DFT results

According to HSE06 hybrid DFT, Hf4Te3Se in C2 has an alloy formation enthalpy from the I41md parent compounds HfSe and HfTe of 38.14 meV atom⁻¹.